Task: estimate the GGA-PBE result for YIn2N3 (Cmcm).
Answer: reciprocal of the direction-averaged inverse hole effective mass 0.671 mₑ